Formula, Case, Theory, Remark, Result
interstitial O near the interface of amorphous HfO2 on amorphous SiO2, "6.0 Å into the amorphous HfO2 from interface 1, bonded to 2 O at charge +2, bonded to 3 Hf at charge -2", TASK, one site in one model; includes a wider rearrangement of the stack; the defect moves or rebonds away from this site; not converged with the cell's size; its depth differs with its charge; the same calculation in HSE06 missed its lab check, transition level above valence band of amorphous HfO2 (0/-2) 0.76 eV
"near-interfacial V_O in an amorphous HfO2/Al2O3 bilayer, both layers amorphous", "a-HfO2 side, 5.5 Å from interface 1, site with 3 Hf nearest neighbors", DFT-r2SCAN, one site in one model; a metastable level in HSE06; the glass itself may hold the carrier; not converged with the cell's size; a lower structure may be missing; the same calculation in HSE06 missed its lab check, transition level above valence band of amorphous HfO2 (+2/+1) 3.79 eV